Calculated properties

trigonal Ga₂InYO₆ (P-3m1, no. 164) by PBEsol → hole mass (harmonic mean over directions) 1.957 m_e
monoclinic ZnN₂H₄Te (P2₁, no. 4) by r2SCAN (remark: doubtful) → hole mass (harmonic mean over directions) 0.439 m_e